Calculated properties

* Zn₄GeSiO₈ (I4̄): LAK calculated band gap 3.12 eV
* Ni₂InSb (P2₁), under 8 GPa: DFT-PBE calculated band gap 0.00 eV
* Ru₃AuAlB₇ (Pm), +2% biaxial strain in (001), no Poisson relaxation: DFT-PBE calculated band gap 0.00 eV
* MoVS₄ (P6̄m2), under 0.5 GPa: vdW-DF-cx calculated band gap 0.00 eV
* TaO₂F (tantalum dioxyfluoride) (P4/mmm): DFT-PBEsol calculated band gap 1.51 eV [experiment: TaO2F (Pm-3m): optical gap 4.1 eV (powder, diffuse reflectance)]
* Ag2NiSn (Pmm2), +4.5% biaxial strain in the (001) plane: DFT-PBE calculated band gap 0.00 eV
* Hf3ZrO8 (P1): DFT-PBE calculated band gap 3.93 eV
* cubic cadmium fluoride: PBE+D3 calculated band gap 2.96 eV [experiment: band gap 8.0 eV (approximate)]
* Ta₂Ru₂IrCo₃ (C2/m): LDA (VWN) calculated band gap 0.00 eV
* ScRuGe (P6̄2m), ε_biax = -3.6% in the (0001) plane: DFT-PBE calculated band gap 0.00 eV
* Sr₃ZrTi₂O₉ (P4/mmm), ε_biax = -3% in the (001) plane: DFT-PBE calculated band gap 1.78 eV
* ordered Sn₀.₇₅Ge₀.₂₅O₂ (Cmmm): revPBE calculated band gap 0.60 eV
* TiSiO₄ (titanium orthosilicate) (P2), ε_biax = -1.5% in the (001) plane: DFT-HSE06 calculated band gap 5.81 eV
* ordered Ta₂Se₀.₅S₀.₅, freestanding sheet: HSEsol calculated band gap 0.00 eV
* Mn₂PI (Cm), ε_[100] = -1%, uniaxial: DFT-HSE06 calculated band gap 1.91 eV
* GaAl₇As₄Sb₄ (Cm), ε_biax = +3% in the (100) plane: MS2 calculated band gap 0.64 eV
* Hf₃ZrSe₃STe₄ (Cm), uniaxial strain ∥ [010]: +1.6%, transverse dimensions constant: DFT (LDA) calculated band gap 0.00 eV
* CdSbSe₃ (C2/m): PBE+D3(BJ) calculated band gap 0.44 eV
* WGeSi (I4mm): RPBE calculated band gap 0.00 eV
* AsSbSe₂Te, freestanding sheet: DFT-HSE06 calculated band gap 1.13 eV
* Li₂TaNbAs₂Cl₂ (P6̄m2): PBE+D3(BJ) calculated band gap 0.00 eV
* BaLaBi₂Sb₂ (Cm): r²SCAN+D3(BJ) calculated band gap 0.00 eV
* tetragonal rutile tin dioxide, ε_biax = +1.5% in the (001) plane: HSE06@PBE calculated band gap 2.21 eV [experiment: SnO2 (P42/mnm): band gap 3.6 eV (n-type)]
* In (indium) (I4/mmm), under 4 GPa: RPBE calculated band gap 0.00 eV [experiment: In (I4/mmm) at ambient pressure: band gap 0 eV (a metal, no gap)]